Computed values

HSE06 + one-dimensional multiphonon theory gives B on C's site in 3C-SiC (space group F-43m) (net spin 1 μB at charge 0 and 0 μB at charge -1) (remark: the carrier changes its orbital on the way; other routes probably dominate; such values missed their lab check badly, and real capture can be far faster) a direct MPE electron capture cross section at 300 K (initial charge 0) of 2.1e-21 cm², a direct MPE electron capture cross section at 150 K (initial charge 0) of 1.5e-21 cm², a direct MPE electron capture cross section at 450 K (initial charge 0) of 4.9e-21 cm², a Cn (300 K, direct multiphonon capture, defect charge q = 0 before capture) of 4.4e-14 cm³/s and an apparent activation energy for thermally activated electron capture, from σn(T) near 300 K, capture at charge 0 of 0.04 eV.

DD-r2SCAN + one-dimensional multiphonon theory with HSE06 coupling gives P on O's site in β-Ga2O3 (space group C2/m) (on the O site with 3 Ga neighbours at a mean 1.91 Å, net spin 1 μB at charge 0 and 0 μB at charge -1) (remark: one charge is never the lowest (negative U); depends on where the coupling is taken; such values missed their lab check badly, and real capture can be far faster) a direct MPE electron capture cross section at 300 K (initial charge 0) of 1e-16 cm².

HSE06 + one-dimensional multiphonon theory gives an interstitial N atom in ordered Hf0.5Zr0.5O2 (space group Pc) (M_tot = 0 μ_B at q = +1, M_tot = 1 μ_B at q = 0) (remark: one vibration describes it poorly; from an extrapolated curve; other routes probably dominate; such values missed their lab check badly, and real capture can be far faster) a direct MPE electron capture cross section at 300 K (initial charge +1) of 4.8e-16 cm², a direct MPE electron capture cross section at 150 K (initial charge +1) of 7.5e-16 cm², a direct MPE electron capture cross section at 450 K (initial charge +1) of 3.9e-16 cm², a Cn (300 K, direct multiphonon capture, defect charge q = +1 before capture) of 4.1e-09 cm³/s and an apparent activation energy for thermally activated electron capture, from σn(T) near 300 K, capture at charge +1 of -0.01 eV.

r2SCAN + one-dimensional multiphonon theory with HSE06 coupling predicts that a Ba–vacancy defect pair (Ba(Hf)–V(O)) in monoclinic hafnia (3-fold Hf-coordinated O site, mean distance 2.08 Å, total magnetic moment 0 μB for q = -2 and 1 μB for q = -3) (remark: a lower electronic state was found; one charge would lose its carrier to a band; such values missed their lab check badly, and real capture can be far faster) has a direct MPE electron capture cross section at 300 K (initial charge -2) of 1e-22 cm².

r2SCAN + one-dimensional multiphonon theory with HSE06 coupling predicts that a Ti atom occupying a Hf lattice site in zircon-type hafnium orthosilicate (M_tot = 0 μ_B at q = 0, M_tot = 1 μ_B at q = -1) (remark: other routes probably dominate; such values missed their lab check badly, and real capture can be far faster) has a direct MPE electron capture cross section at 300 K (initial charge 0) of 8.7e-23 cm².

HSE06 + one-dimensional multiphonon theory predicts that a Si–vacancy defect pair (Si(Al)–V(N)) in aluminum nitride (AlN) (net magnetization 1 μB (q = -1), 0 μB (q = -2), metastable geometry for q = -1) (remark: one charge is never the lowest (negative U); such values missed their lab check badly, and real capture can be far faster) has a direct MPE electron capture cross section at 300 K (initial charge -1) of 2.6e-18 cm², a direct MPE electron capture cross section at 150 K (initial charge -1) of 6.4e-19 cm², a direct MPE electron capture cross section at 450 K (initial charge -1) of 4.7e-18 cm², a Cn (300 K, direct multiphonon capture, defect charge q = -1 before capture) of 5.6e-11 cm³/s and an apparent activation energy for thermally activated electron capture, from σn(T) near 300 K, capture at charge -1 of 0.04 eV.

HSE06 + one-dimensional multiphonon theory gives a Cu atom occupying an Y lattice site in cubic yttria (6-fold O-coordinated Y site, mean distance 2.28 Å, total magnetic moment 1 μB for q = -1 and 0 μB for q = -2) (remark: it has rearranged away from the named sites; the host also self-traps holes; other routes probably dominate; depends on where the coupling is taken; such values missed their lab check badly, and real capture can be far faster) a hole-capture cross section of the -2 charge state at 300 K, direct multiphonon process of 7.8e-21 cm², a hole-capture cross section of the -2 charge state at 150 K, direct multiphonon process of 2.7e-22 cm², a hole-capture cross section of the -2 charge state at 450 K, direct multiphonon process of 1.7e-19 cm², a direct multiphonon hole capture coefficient at 300 K for the defect in charge state -2 of 5.4e-14 cm³/s and an apparent activation energy Eσ for hole capture at charge -2, from the cross-section near 300 K of 0.18 eV.

HSE06 + one-dimensional multiphonon theory predicts that a Ga–vacancy defect pair (Ga(Al)–V(O)) in alpha-aluminum oxide (net magnetization 0 μB (q = +2), 1 μB (q = +1), metastable geometry for q = +2) (remark: one charge is never the lowest (negative U); other routes probably dominate; such values missed their lab check badly, and real capture can be far faster) has a hole-capture cross section of the +1 charge state at 300 K, direct multiphonon process of 2.9e-24 cm², a hole-capture cross section of the +1 charge state at 450 K, direct multiphonon process of 3e-23 cm², a direct multiphonon hole capture coefficient at 300 K for the defect in charge state +1 of 2.3e-17 cm³/s and an apparent activation energy Eσ for hole capture at charge +1, from the cross-section near 300 K of 0.14 eV.

HSE06 + one-dimensional multiphonon theory predicts that a C–Ge defect pair (C(Si)–Ge(Si)) in β-silicon nitride (space group P63/m) (M_tot = 1 μ_B at q = -1, M_tot = 0 μ_B at q = -2) (remark: such values missed their lab check badly, and real capture can be far faster) has a direct MPE electron capture cross section at 300 K (initial charge -1) of 2.6e-16 cm², a direct MPE electron capture cross section at 150 K (initial charge -1) of 3.8e-17 cm², a direct MPE electron capture cross section at 450 K (initial charge -1) of 6.3e-16 cm², a Cn (300 K, direct multiphonon capture, defect charge q = -1 before capture) of 3.6e-09 cm³/s and an apparent activation energy for thermally activated electron capture, from σn(T) near 300 K, capture at charge -1 of 0.06 eV.

HISS + one-dimensional multiphonon theory with HSE06 coupling predicts that an Ir atom occupying a Ga lattice site in gallium(III) arsenide (GaAs) (M_tot = 1 μ_B at q = +1, M_tot = 2 μ_B at q = 0) (remark: the spin is unsure; from an extrapolated curve; other routes probably dominate; such values missed their lab check badly, and real capture can be far faster) has a hole-capture cross section of the 0 charge state at 300 K, direct multiphonon process of 2.6e-17 cm².

HISS + one-dimensional multiphonon theory with HSE06 coupling gives a Cl atom occupying an O lattice site in cuprite (copper(I) oxide) (net magnetization 1 μB (q = 0), 0 μB (q = -1), metastable geometry for q = -1) (remark: it has rearranged away from the named sites; one charge is never the lowest (negative U); such values missed their lab check badly, and real capture can be far faster) a direct MPE electron capture cross section at 300 K (initial charge 0) of 3.8e-18 cm².

DD-r2SCAN + one-dimensional multiphonon theory with HSE06 coupling predicts that a Ru atom occupying a Cd lattice site in cadmium telluride (CdTe) (M_tot = 0 μ_B at q = +2, M_tot = 1 μ_B at q = +1) (remark: such values missed their lab check badly, and real capture can be far faster) has a hole-capture cross section of the +1 charge state at 300 K, direct multiphonon process of 6.8e-16 cm².

DD-r2SCAN + one-dimensional multiphonon theory with HSE06 coupling predicts that an Ir atom occupying a Ga lattice site in gallium(III) phosphide (GaP) (M_tot = 0 μ_B at q = +2, M_tot = 1 μ_B at q = +1) (remark: such values missed their lab check badly, and real capture can be far faster) has a hole-capture cross section of the +1 charge state at 300 K, direct multiphonon process of 9.9e-16 cm².

DD-r2SCAN + one-dimensional multiphonon theory with HSE06 coupling predicts that N on O's site next to a vacancy of Zn in InGaZnO4 (space group P2/m) (with its cations ordered, on the O site with 2 Ga + 2 Zn neighbours at a mean 1.99 Å, net spin 1 μB at charge +2 and 2 μB at charge +1, in a metastable form at charge +2) (remark: the same atoms are lower as another defect; the carrier changes its orbital on the way; from an extrapolated curve; other routes probably dominate; such values missed their lab check badly, and real capture can be far faster) has a direct MPE electron capture cross section at 300 K (initial charge +2) of 3.5e-16 cm².

HSE06 + one-dimensional multiphonon theory gives a Bi–Pt defect pair (Bi(Si)–Pt(Si)) in silicon (Si) (M_tot = 0 μ_B at q = +1, M_tot = 1 μ_B at q = 0) (remark: the spin is unsure; the carrier changes its orbital on the way; from an extrapolated curve; other routes probably dominate; such values missed their lab check badly, and real capture can be far faster) a direct MPE electron capture cross section at 300 K (initial charge +1) of 3.6e-20 cm², a direct MPE electron capture cross section at 150 K (initial charge +1) of 2.6e-23 cm², a direct MPE electron capture cross section at 450 K (initial charge +1) of 1.1e-18 cm², a Cn (300 K, direct multiphonon capture, defect charge q = +1 before capture) of 7.4e-13 cm³/s and an apparent activation energy for thermally activated electron capture, from σn(T) near 300 K, capture at charge +1 of 0.25 eV.

HISS + one-dimensional multiphonon theory with HSE06 coupling predicts that an interstitial H atom in cubic boron nitride (BN) (space group F-43m) (net magnetization 1 μB (q = 0), 0 μB (q = -1), metastable geometry for q = 0) (remark: from an extrapolated curve; other routes probably dominate; such values missed their lab check badly, and real capture can be far faster) has a hole-capture cross section of the -1 charge state at 300 K, direct multiphonon process of 5.6e-19 cm².